Simulation summary

Crystal  Case  Method  Smallest-magnitude principal value of the ¹³C hyperfine tensor [MHz]  Principal ¹³C hyperfine coupling constant of intermediate magnitude [MHz]  Principal ¹³C hyperfine coupling constant of largest magnitude [MHz]  Core polarisation term of the ¹³C isotropic HFCC [MHz]
4H-SiC  complex of a native C interstitial and B replacing Si, 4H polytype, charge 0, spin 1/2, on the hexagonal site of Si, about Cs symmetry, nucleus: C with 4 Si at 1.87 to 1.89 Å, 4.29 Å from the atom with the most spin, mean of 2 alike  DFT-HSE06  9.82  9.86  13.5  -0.92